Computed values

formula, space group, case, functional, remark, result
otherwise unpassivated Si(001)-2×1 with one Ge surface layer, -, "band of the symmetric Si-H stretch of SiH2 bonded to two Ge (one mode per cell) at the reacting site before the step SiH2* → SiH* + H* (bridging neighbouring atoms of two dimers in one row (Ge and Ge)), supercell cross-section 2.4 nm²", r2SCAN+rVV10, -, harmonic wavenumber 2154 cm-1; anharmonic wavenumber (Morse estimate) 2073 cm-1; harmonic wavenumber with D in place of H 1541 cm-1
the gas-phase ligand exchange NbH3F2 + SiH4 → NbH4F + SiH3F, -, -, transition-state theory with Eckart tunneling on PW6B95-D3(BJ)//ωB97X-D3(BJ), not checked against measurements, "log10 of the rate constant in cm³ molecule⁻¹ s⁻¹ (100 °C, high-pressure limit) -24.8; log10 of the rate constant in cm³ molecule⁻¹ s⁻¹ (200 °C, high-pressure limit) -22.4; log10 of the rate constant in cm³ molecule⁻¹ s⁻¹ (300 °C, high-pressure limit) -20.8; log10 of the rate constant in cm³ molecule⁻¹ s⁻¹ (400 °C, high-pressure limit) -19.7"
amorphous indium zinc oxide with an atomic In:Zn ratio of 1:2, -, "Zn atom (bonded to 4 O at 1.89 to 2.03 Å) (the higher in coupling of 2 such), pristine, quenched model 7", HSE06 on r2SCAN geometries, "such values missed their lab check; a learned potential made the glass; the sign means little, as η is near 1", quadrupole coupling C_Q of ⁶⁷Zn -17.2 MHz
SiF4* on Si-terminated HfSi(210) (cell axes b < c < a), -, -, rev-vdW-DF2, this method missed its lab check on binding energies, harmonic free energy of adsorption at 10 Pa (200 °C) 0.74 eV; harmonic free energy of adsorption at 10 Pa (300 °C) 0.95 eV; harmonic free energy of adsorption at 10 Pa (400 °C) 1.16 eV
bare (111) surface of cubic bixbyite In2O3, -, "I atom (in H2ISi; bonded to Si) of reacted SiH2I2 (split into H2ISi (on O) and I (on In)), coverage = 0.56/nm2", HSE06 ΔSCF on r2SCAN+rVV10 geometries, "its lab check passed, but had no case like this; other products may be lower", "core-level I 3d5/2 binding energy (from the vacuum level of the adsorbate-free surface, calibrated to one measured line) 626.17 eV"
monoclinic ZrO2, P2_1/c, "nitrogen–nitrogen complex (NO–NO), charge -1, spin 1/2, on the O site with 4 Zr at a mean 2.21 Å and the O site with 4 Zr at a mean 2.21 Å, about Ci symmetry, nucleus: O with 4 Zr at 2.15 to 2.30 Å, 2.79 Å from the atom with the most spin, mean of 2 alike", DD-PBE0 on HSE06 geometries, this charge is never the stable one, isotropic ¹⁷O hyperfine coupling a -3.25 MHz; axial ¹⁷O hyperfine coupling b (A∥ = a + 2b) -2.42 MHz; net spin on the atom (in its Voronoi cell) 0.014 electrons
β-Si3N4, -, "phosphorus interstitial defect (P_i), defect charge +2, spin moment 1 μB, 1×10²⁰ defects per cm³, phonon-electron scattering not included", PBEsol (partly with r2SCAN force constants) + T-matrix and Boltzmann transport, the same calculation in r2SCAN missed its lab check on dopants that give free carriers; the defect's scattering is probably a little low; leaves out scattering by the defect's spin or reorientation; this method makes the pure crystal's conductivity far too high, mean phonon-defect scattering rate from the force-constant change alone (2 THz) 1.5 ns⁻¹; mean phonon-defect scattering rate from the force-constant change alone (3 THz) 17 ns⁻¹; mean phonon-defect scattering rate from the force-constant change alone (4 THz) 14 ns⁻¹; mean phonon-defect scattering rate from the force-constant change alone (6 THz) 56 ns⁻¹; mean phonon-defect scattering rate from the force-constant change alone (8 THz) 82 ns⁻¹; mean phonon-defect scattering rate from the force-constant change alone (12 THz) 110 ns⁻¹
outward diffusion of Cl at the Ti(0001) surface, -, "1.9 Cl atoms/nm², from its most stable site up to 2.15 Å deep to that on the surface", BEEF-vdW + harmonic transition-state theory on rescaled rev-vdW-DF2 geometries and vibrations, "not checked against measurements; magnetic, but relaxed without spin", log10 of the rate constant in s⁻¹ (200 °C) 11.9; log10 of the rate constant in s⁻¹ (300 °C) 12.1; log10 of the rate constant in s⁻¹ (400 °C) 12.2
"amorphous multicomponent oxide with In, Ga and Zn cations in a mole ratio of 1:3:6", -, "12 O atoms (those within 4 Å of the defect) at an O vacancy holding one H (charge -1; as H on metal; the missing O was bonded to 1 Ga and 3 Zn; nearest metals Zn at 1.7 Å, Ga at 1.8 Å, Zn at 2.1 Å, Zn at 2.1 Å and Ga at 3.4 Å)", r²SCAN, "not checked against measurements; a learned potential made the glass; it may ionize in a larger cell; metals trap two of the electrons, and in HSE06 such forms are almost never as stable as charge +1; without the cell's charged background, about 0.2 eV higher per unit of positive charge", mean initial-state O 1s binding-energy shift (relative to the same atoms without the defect) -0.11 eV
otherwise H-covered diamond(001)-2×1, -, "reaction H(g) + SiH2Cl* → SiH2* + HCl(g) (abstraction by a radical) at a surface C atom, neighbouring C site occupied by H, cell area 1.01 nm²", RPBE//r2SCAN+rVV10, r2SCAN+rVV10 missed its lab check on barriers, "activation barrier (from the adsorbed state) 0.34 eV; transition-state energy (relative to the separated reactants) 0.43 eV; reverse barrier (from the adsorbed products) 0.42 eV; overall barrier (largest rise from any state to a later one, desorption included) 0.43 eV"
monoclinic HfO2(-111) fluorinated to 18.3 F atoms/nm², -, "C atom (bonded to 3 H and N; C-N 1.49 Å) of intact adsorbed Ta(NMe2)5, coverage = 0.76/nm2", PBEsol ΔSCF on r2SCAN+rVV10 geometries, "not checked against measurements; the surface is metastable, as it has a lower form; a bond of the surface opens", core-level C 1s binding-energy shift (relative to C bonded to 3 H and N in gaseous Ta(NMe2)5) 1.34 eV
"reconstructed a-Al2O3 surface with OH, further modified with 5.4 HF per nm²", -, "recoil ejection of H2O from the surface, single-trajectory MD, 1.136 eV outward-normal recoil of the intact H2O, which has no covalent bonds to the surface and its O 0.96 Å below the highest atom, 1.11 nm² cell, 0 K", r2SCAN molecular dynamics, "may be off, as the trajectory didn't conserve energy well; a learned potential made the glass", rise of the H2O (at 16.3 fs) 0.54 Å; rise of the H2O (at 32.8 fs) 1.01 Å; rise of the H2O (at 52.3 fs) 1.51 Å; rise of the H2O (at 74.8 fs) 2.02 Å; rise of the H2O (at 98.8 fs) 2.52 Å; rise of the H2O (at 125.8 fs) 3.02 Å
one substitutional hydrogen atom on the molybdenum sublattice 1.2 Å below the hexagonal MoSi2(10-11) surface terminated by silicon, -, "H sitting off-center within the vacancy, E_f of the vacancy included", rev-vdW-DF2, "metastable, as the impurity lies lower away from the site", height of H above the clean surface's top atoms 0.65 Å; displacement of H from the lattice site 2.24 Å; distance from H to the nearest Si 1.52 Å; Bader charge of H -0.58 e; largest displacement of a host atom 0.96 Å
the reaction MoCp(CO)2(NO)* → Mo(CO)2(NO)* + (Cp)* on Mo(110) precovered with 9.1 CO per nm², -, 1.75 nm² cell, rev-vdW-DF2, "this method missed its lab check on clean surfaces' barriers; an adsorbed state may be short-lived; a lower path may have been missed; only an estimate, as no saddle converged", activation barrier from the adsorbed reactant 4.66 eV
"amorphous multicomponent oxide with In, Ga and Zn cations in a mole ratio of 3:2:1", -, "O atom (bonded to 1 In, 1 Ga and 1 Zn; 3.21 Å from the defect) at interstitial H (charge +1; as a hydroxyl; nearest metals Ga at 2.5 Å, In at 2.7 Å, Zn at 2.8 Å, Ga at 3.1 Å and In at 3.1 Å)", LAK on r2SCAN geometries, such values missed their lab check; a learned potential made the glass; includes a lasting rearrangement of the glass, quadrupole coupling C_Q of ¹⁷O 5.60 MHz
wurtzite GaN, P63mc, "B on Ga's site next to interstitial Li, charge +1", r²SCAN, "such values missed their lab check, which had only other elements", initial-state Ga 2p binding-energy shift from the perfect crystal (mean over 2 atoms 2.6 Å from the defect's centre) 0.81 eV; initial-state Ga 2p binding-energy shift from the perfect crystal (mean over 2 atoms 2.7 Å from the defect's centre) 0.62 eV; initial-state Ga 2p binding-energy shift from the perfect crystal (one atom 3.6 Å from the defect's centre) 0.51 eV; initial-state Ga 2p binding-energy shift from the perfect crystal (one atom 3.9 Å from the defect's centre) 0.39 eV; initial-state Ga 2p binding-energy shift from the perfect crystal (one atom 4.0 Å from the defect's centre) 0.38 eV
amorphous gallium zinc oxide with an atomic Ga:Zn ratio of 5:1, -, "O atom (bonded to 1 Ga and 2 Zn; 3.33 Å from the defect) at an O vacancy (charge 0; the missing O was bonded to 2 Ga and 1 Zn; nearest metals Ga at 1.2 Å, Ga at 1.6 Å, Zn at 2.5 Å, Ga at 3.1 Å and Ga at 3.3 Å)", r²SCAN, not checked against measurements; a learned potential made the glass; with the core hole its sign may differ, initial-state O 1s binding-energy shift (relative to its element's mean in the defect-free film) -0.59 eV; initial-state O 1s binding-energy shift (relative to the same atom without the defect) 0.02 eV
amorphous In-Zn oxide (In:Zn = 1:1), -, "O atom (bonded to 2 In and 2 Zn; 2.61 Å from the defect) at an O vacancy with one H 3.4 Å away (charge -1; as H on metal; the missing O was bonded to 3 In and 1 Zn; the metals nearest to the vacant site are Zn at 1.6 Å, In at 1.9 Å, In at 1.9 Å, In at 2.8 Å and In at 3.4 Å)", r²SCAN, "not checked against measurements; a learned potential made the glass; it may ionize in a larger cell; metals trap two of the electrons, and in HSE06 such forms are almost never as stable as charge +1; without the cell's charged background, about 0.2 eV higher per unit of positive charge; with the core hole its sign may differ", initial-state O 1s binding-energy shift (relative to its element's mean in the defect-free film) 0.45 eV; initial-state O 1s binding-energy shift (relative to the same atom without the defect) 0.12 eV
near-interface O interstitial at HfO2 on GaN(0001), -, "3.5 Å into the amorphous HfO2 from interface 1, the Ga face, (0001), of GaN against HfO2, bonded to 3 Hf + 1 O at charge 0, bonded to 4 Hf at charge -2, Fermi level at the VBM of GaN, against O2 molecules", HISS, one site in one model; not converged with the cell's size; not checked against measurements, formation energy (charge -1) 2.56 eV
H diffusion along the (21-31) twin boundary in hcp Ru, -, -, RPBE, the same calculation in r2SCAN missed its lab check, "migration barrier of the interstitial H (along [-12-1-3]) 0.16 eV; migration barrier of the interstitial H (in the plane, perpendicular to [-12-1-3]) 0.63 eV"
clean Cu(110), -, "ordered monolayer of the phosphonic acid C18H39O3P (R-PO(OH)2 → RPO3H* + ½ H2, R = octadecyl), 3.72 molecules/nm², 1 per cell", rev-vdW-DF2, -, number of gauche bonds in the tails 0 per cell; mean number of bonds to the surface 3 per molecule; mean bond length from the molecule's O to the surface's Cu 2.06 Å
"amorphous multicomponent oxide with In, Ga and Zn cations in a mole ratio of 2:1:3", -, "O atom (bonded to 2 In and 2 Zn; 2.47 Å from the defect) at interstitial H (charge -1; as H on metal; nearest metals Ga at 1.6 Å, Zn at 1.9 Å, Zn at 3.1 Å, In at 3.2 Å and In at 3.3 Å)", r²SCAN, such values missed their lab check; a learned potential made the glass; usually not the lowest form at this charge; includes a lasting rearrangement of the glass, quadrupole coupling C_Q of ¹⁷O 2.28 MHz; field-gradient asymmetry η 0.30
homogeneous gas-phase ligand metathesis Ir(CH2CHCH2)(CO)3 + SiH3N(CH3)2 → Ir(N(CH3)2)(CO)3 + SiH3CH2CHCH2, -, -, PBE0-D3(BJ)//ωB97X-D3(BJ), not checked against measurements; a far lower saddle may exist, "activation enthalpy at 298 K (from separated reactants, singlet path) 109.1 kJ/mol"
zinc-blende GaAs, F-43m, "Ag on Ga's site, charge -1, spin 1/2, about C1 symmetry, nucleus: As with 3 Ga at 2.40 to 2.43 Å and 1 Ag at 2.51 Å, 4.09 Å from the atom with the most spin", r2SCAN on HSE06 geometries, sensitive to the k-mesh; the isotropic part lacks core polarization; in a test radical the isotropic part was over 25% off the all-electron value, isotropic ⁷⁵As hyperfine coupling a 27.5 MHz; axial ⁷⁵As hyperfine coupling b (A∥ = a + 2b) 19.9 MHz
bare anatase TiO2(001), -, "etch step CH3Cl(g) → CH3 (on 1 O) + Cl (on 1 Ti), with the surface's Ti-O parted (CH3Cl breaking its C-Cl bond), 1.28 nm² cell", transition-state theory on HSE06-D3(BJ)//r2SCAN+rVV10, "not checked against measurements; the surface is metastable, as it has a lower form", "log10 of the rate of crossing the barrier in s⁻¹ (from the gas at 1 Torr, per free site, 25 °C) -3.4; log10 of the rate of crossing the barrier in s⁻¹ (from the gas at 1 Torr, per free site, 250 °C) -1.2; log10 of the rate of crossing the barrier in s⁻¹ (from the gas at 1 Torr, per free site, 600 °C) 0.1; log10 of the rate constant of crossing the barrier in s⁻¹ (from the adsorbed state, 25 °C) -2.4; log10 of the rate constant of crossing the barrier in s⁻¹ (from the adsorbed state, 250 °C) 3.8; log10 of the rate constant of crossing the barrier in s⁻¹ (from the adsorbed state, 600 °C) 7.1"
amorphous gallium zinc oxide with an atomic Ga:Zn ratio of 1:1, -, "O atom (bonded to 2 Ga and 1 Zn at 1.79 to 2.11 Å), pristine, quenched model 5", HSE06 on r2SCAN geometries, such values missed their lab check; a learned potential made the glass, quadrupole coupling C_Q of ¹⁷O 5.87 MHz
AlN, -, "calcium–magnesium complex (CaAl–MgAl), -1 charge state, S = 1/2, symmetry close to Cs", HSE, -, net spin on all the Al atoms 0.00 electrons; net spin on all the Ca atoms 0.05 electrons; net spin on all the Mg atoms 0.00 electrons; net spin on all the N atoms 0.95 electrons
polar dissociation of an isolated Cr(CO)5(OH2) molecule to Cr(CO)5⁻ and H2O⁺ by electron impact, -, -, ωB97M-V//ωB97X-D3(BJ), not checked against measurements, thermochemical threshold energy at 0 K 11.31 eV
reaction AlH3(N(CH3)3)* → AlH3* + N(CH3)3* on Al/Rh-terminated RhAl(110) precovered with 3.0 CH2CHCH2 per nm², -, cell cross-section 1.01 nm^2, optB88-vdW//rev-vdW-DF2, "the same calculation in rev-vdW-DF2 missed its lab check on clean surfaces' barriers; only an estimate, as no saddle converged", "activation barrier from the adsorbed reactant 0.70 eV; energy of the transition state relative to the gas-phase reactant -1.53 eV; energy of the transition state less that on the clean surface, both relative to the gas 0.61 eV"
fivefold-coordinated site on ScF3(100), -, "top Sc atom (originally bonded to 5 F) carrying 2 OH (the surface has 2 F fewer), 1.62 nm^2 surface supercell", r2SCAN+rVV10, includes a rearrangement of the surface, Bader charge of the Sc atom 2.25 e; total Bader charge of the ligands -1.33 e; outward displacement of the Sc atom 0.02 Å; length of the Sc atom's shortest bond to the surface 2.01 Å; number of the Sc atom's remaining bonds to the surface 4
WC, P-6m2, interstitial iron diffusion, RPBE on r2SCAN geometries, not checked against measurements, migration barrier (within the (001) plane) 2.77 eV; upper bound on the migration barrier (in all three dimensions) 4.60 eV; solution energy at the highest saddle (against bulk Fe) 8.77 eV
InAs, F-43m, (100) equi-biaxial tensile straining with free Poisson relaxation perpendicular to the plane, r²SCAN, -, volume change (at 12% biaxial strain) 6.8 %; volume change (at 14% biaxial strain) 7.1 %; volume change (at 16% biaxial strain) 7.1 %; volume change (at 18% biaxial strain) 6.1 %; volume change (at 20% biaxial strain) 3.9 %; volume change (at 21% biaxial strain) 2.2 %